Simulation summary

1. HfSi2C3 (space group Imm2), Lu-for-Hf substitution (Lu_Hf), 1 of 9 replaced: DFT-r2SCAN a-axis length 3.212 Å, b 9.915 Å, c-axis lattice parameter 4.542 Å, average of the 4 shortest interatomic distances from the doping site 2.271 Å, relative change in volume per atom 0.312 %